1. initially bare Al(111), then modified (added F: 1.2 per nm²), recoil ejection of F from the surface, kick along the outward normal to the F atom, which has 1 F-Al bond to the surface and is outermost, 0.83 nm² cell at 0 K, one trajectory after a recoil of 6.61 eV: r²SCAN molecular dynamics (remark: the fragment may still share charge with the slab where its flight was stopped) kinetic energy of F along the surface normal at t = 6.83 fs 5.26 eV, kinetic energy of F along the surface normal at t = 14.77 fs 3.75 eV, kinetic energy of F along the surface normal at t = 22.49 fs 2.84 eV, kinetic energy of F along the surface normal at t = 33.21 fs 2.10 eV, kinetic energy of F along the surface normal at t = 45.52 fs 1.69 eV, kinetic energy of F along the surface normal at t = 56.68 fs 1.49 eV
2. initially bare cubic TaN(100), then modified (added F: 2.6 per nm²), recoil ejection of F from the surface, kick along the outward normal to the F atom, which has 1 F-Ta bond to the surface and is outermost, 0.77 nm² cell at 0 K, one trajectory after a recoil of 6.326 eV: r²SCAN molecular dynamics (remark: the fragment may still share charge with the slab where its flight was stopped) kinetic energy of F along the surface normal at t = 6.99 fs 5.00 eV, kinetic energy of F along the surface normal at t = 15.15 fs 3.49 eV, kinetic energy of F along the surface normal at t = 23.18 fs 2.60 eV, kinetic energy of F along the surface normal at t = 34.36 fs 1.98 eV, kinetic energy of F along the surface normal at t = 46.91 fs 1.65 eV